Task: estimate the PBEsol on HSE06 geometries result for N on O's site next to N on O's site in hexagonal La2O3 (space group P-3m1) (charge -1, spin 1/2, on the O site with 6 La at a mean 2.73 Å and the O site with 4 La at a mean 2.39 Å, about Cs symmetry, nucleus: La with 6 O at 2.37 to 2.76 Å and 1 N at 2.75 Å, 2.75 Å from the atom with the most spin) (remark: this charge is never the stable one; the isotropic part lacks core polarization).
Answer: A_iso(¹³⁹La) -12.8 MHz and anisotropic ¹³⁹La hyperfine coupling constant b (A∥ = a + 2b) -1.56 MHz

Q: What does DD-PBE0 on HSE06 geometries give for the In–vacancy complex (In_Ga–V_Ga) in wurtzite GaN (charge -1, spin 1, about Cs symmetry, nucleus: Ga with 4 N at 1.87 to 1.97 Å, 3.86 Å from the atom with the most spin) (remark: the isotropic part lacks core polarization)?
A: The Fermi contact term for ⁶⁹Ga is -5.16 MHz and the axial hyperfine coupling constant b of ⁶⁹Ga (with A∥ = a + 2b) is 0.18 MHz.

Q: What does PBEsol on r2SCAN geometries give for Sn interstitial in a-Ta36Si14N50 (relaxed from the largest voids, mean over sites) (remark: the same calculation in r2SCAN missed its lab check; a learned potential made the glass; other atoms move most in some hops; the glass settled further at some sites; an estimate, as the glass settled further at some sites; single hops understate the barrier to diffusion)?
A: The solution energy at the easiest hop's saddle against bulk Sn is 3.68 eV.

Task: estimate the ωB97M-V/SMD//B3LYP-D4 result for H3PO4 + Al(OH)2(PH2)(H2O) = P(O)(OH)2(OAl(OH)2(H2O)) + PH3 (aqueous, forward reaction) (undissociated molecules at 1 mol/L in pure water, no explicit solvent) (remark: checked against only a few measurements).
Answer: ΔG at 25 °C -132.4 kJ/mol and Δ_rE (electronic) -139.7 kJ/mol

Q: What does r2SCAN+rVV10 give for the band of the Si-C stretch of CH3 bonded to two Si (one mode per cell) at the reacting site after the step SiMe3(NMe2) → SiMe3* + NMe2* on bare β-Si3N4(0001) (1.5 nm² cell) (remark: not checked against measurements; the product may have lower forms; less sure, as it couples to atoms that were held)?
A: The integrated IR absorption intensity per cell, polarised along the surface normal is 0.1 km/mol.

Q: What does G0W0@ωB97X-D3(BJ)//ωB97X-D3(BJ) give for gaseous SnCl4(py) (name: tetrachloro(pyridine)tin) (remark: not checked against measurements)?
A: The ionization energy of occupied level 2, counted from the highest, degenerate levels grouped is 10.8 eV, the ionization energy of occupied level 3, counted from the highest, degenerate levels grouped is 11.3 eV, the ionization energy of occupied level 4, counted from the highest, degenerate levels grouped is 11.5 eV, the ionization energy of occupied level 5, counted from the highest, degenerate levels grouped is 11.6 eV, the ionization energy of occupied level 6, counted from the highest, degenerate levels grouped is 11.9 eV and the ionization energy of occupied level 7, counted from the highest, degenerate levels grouped is 12.2 eV.

Q: What does r2SCAN+rVV10 give for the etch step (*NH)SiF(CH3)2 + HCl(g) → *NH2 + SiClF(CH3)2(g) (HCl breaking the last Si-N back bond) on hydroxylated α-cristobalite SiO2(101) (4.9 OH/nm², single silanols) (1.63 nm² cell)?
A: The dipole moment change Δμ_z per cell (z pointing out of the surface, after minus before the step, any volatile product removed) is -0.25 e Å.

Q: What does PBE0-D3(BJ)/SMD//B3LYP-D4 with no outer waters give for C2H4NO2⁻ binding to [Ga(C2H4NO2)2(H2O)2]⁺ in water to give [Ga(C2H4NO2)3] with release of 2 H2O (ligand, in any protonation state: glycinate) (remark: the same calculation in ωB97M-V/SMD missed its lab check; the method's mean absolute error on like measurements is 10.0 log units)?
A: The log10 of the stability constant at 25 °C is 17.6.

Task: estimate the PBEsol on r2SCAN+rVV10 geometries result for a shorted capacitor of tetragonal (P4mm) PbTiO3 (001) between Al(001) electrodes (16 cation planes thick, ending in TiO2 below and PbO above, fcc Al strained to fit the film, abrupt single-domain model) (remark: not checked against measurements; an electrode reconstructed).
Answer: energy difference between polarization states (up minus down) -0.37 J m-2

Q: What does RPBE//rev-vdW-DF2 give for the reaction Rh(EtCp)(chd)* → Rh(EtCp)* + chd* on Rh(111) precovered with 10.2 H per nm² (1.57 nm² cell, chd: 1,3-cyclohexadiene) (remark: DFT didn't follow the whole path; the reactant is unbound in this method, so this means little)?
A: The activation energy (E_a) relative to the adsorbed reactant state is 3.67 eV.

Task: estimate the r2SCAN+rVV10 result for one Sr atom on a free-standing trigonal-prismatic (1H) MoSe2 monolayer with two adjacent Se top-bottom pairs missing (at the transition state for passing through).
Answer: d_⊥ from the sheet mid-plane 0.61 Å, atoms-in-molecules (AIM) charge on Sr 1.41 e, local magnetic moment on the Sr atom from Hirshfeld partitioning 0.11 μ_B, total spin moment of the cell 2 μ_B, shortest Sr-Mo distance 2.97 Å and shortest Sr-Se distance 3.07 Å

Task: estimate the r²SCAN result for Be-on-In substitution at the P-core perfect 60° dislocation of InP (space group F-43m) (Burgers vector 1/2⟨110⟩, line along ⟨110⟩, glide plane (111), core structure: glide set, with a 5/7 ring and a single period, one defect per 16.7 Å of line).
Answer: nearest-neighbor distance of Be at the dislocation core, charge state +1 2.14 Å, Löwdin charge on Be at the dislocation core in charge state +1 1.38 e, core-centre distance of the minimum-energy site, charge +1 3.1 Å and percentage excess in Voronoi volume, in the pristine core, at its preferred site in charge state +1 -4.9 %